Computed values

crystal, space group, method, volume [Å³/atom]
Ni₃Co₄, "P6₃/m, #176", GGA-PBEsol, 10.4
AuMgTm, "P6̄2m, #189", r²SCAN, 21.8
D022 niobium trialuminide, -, r²SCAN, 15.7
Sc₂MnO₄, "Fd3̄m, #227", r²SCAN+U, 12.3